Crystal & System & Theory & Remark & Result \\
\hline
H-covered Si(111) with one adatom bound to each topmost Si & etch step (*Si)GeH3 + H(g) → *Si• + GeH4(g) (H• breaking the last Ge-Si back bond, from the Ge side), simulation cell of 1.15 nm² & HSE06-D3(BJ)//r2SCAN+rVV10 with a ωB97M-V cluster correction & not checked against measurements & initial-state adsorption energy E_ad (negative for binding) 0.08 eV; overall reaction energy (isolated reactants to isolated products) -0.75 eV; ΔE (separated reactants → adsorbed products) -0.99 eV; desorption energy of the gas-phase product 0.24 eV \\
hydroxylated α-cristobalite SiO2(101) with 4.9 single silanols per nm² & reaction O-Hf(C5H5)(NMe2)2* + HCOOH → O-Hf(C5H5)(NMe2)(O2CH)* + HNMe2 (co-reactant's ligand exchange; following O-H* + HfCp(NMe2)3 → O-Hf(C5H5)(NMe2)2* + HNMe2; the grafted Hf is bonded to one O of the surface), A = 1.63 nm² per surface cell & ωB97M-V//r2SCAN+rVV10 & not checked against measurements & pre-reaction adsorption energy, negative when bound -0.42 eV; reaction energy ΔE, separated reactants → separated products -0.80 eV; reaction energy ΔE, separated reactants → separated products, at the most favorable site found -1.01 eV; ΔE_rxn from the separated reactants to the adsorbed products, prior to desorption -1.46 eV; desorption energy of the gaseous product 0.66 eV \\